TiRuRhAl (space group F-43m) / MS1 / volume per atom: 13.8 Å³ per atom
TaAs$_{2}$ (space group C2/m, #12) / PET-OMat-S+D3(BJ) (machine-learned potential) / volume per atom: 17.7 Å³ per atom
RhTa$_{4}$ (space group I4/m, #87) / HSEsol / volume per atom: 16.7 Å³ per atom
ZrCr3Al2C2 (space group P3m1) / PBEsol / volume per atom: 12.2 Å³ per atom
PtTaF6 (space group C2/m), -3.6% biaxial strain in the (100) plane / LDA / volume per atom: 13.4 Å³ per atom
Ga5N4P (space group I-4m2), -0.5% biaxial strain in the (001) plane / SG4 / volume per atom: 12.7 Å³ per atom
Ge7Si (space group Cm), +0.75% uniaxial strain along [100] / GFN1-xTB (tight binding) / volume per atom: 24.1 Å³ per atom
Ca2WInO6 (space group Fm-3m), under 2 GPa / TM / volume per atom: 13.1 Å³ per atom
Al$_{2}$W$_{3}$Nb$_{2}$Ta (space group C2, #5) / PBEsol / volume per atom: 16.1 Å³ per atom
Cd$_{4}$Hg$_{2}$S$_{3}$Se$_{3}$ (space group P3m1, #156) / PBEsol / volume per atom: 26.7 Å³ per atom
HfCuLa$_{3}$S$_{7}$ (space group P6$_{3}$, #173) / r²SCAN (remark: doubtful: it relaxed to a cell whose proportions differ from the given one's by over 8%) / volume per atom: 24.0 Å³ per atom
InCuAu$_{2}$ (space group Fm-3m, #225) / PBEsol / volume per atom: 16.6 Å³ per atom
Ni$_{7}$Ta (space group C2/m, #12), ↑↓↑↓ spin stacking of (010) planes / r²SCAN / volume per atom: 11.3 Å³ per atom
Cs$_{2}$GeF$_{2}$Br$_{2}$Cl$_{2}$ (space group Fmmm, #69) / r²SCAN / volume per atom: 30.1 Å³ per atom
NiNbO3 (space group R-3c) / r²SCAN / volume per atom: 11.1 Å³ per atom
Ti2TaNbCo12 (space group P4/mmm), +0.8% uniaxial strain along [100] / r²SCAN / volume per atom: 11.4 Å³ per atom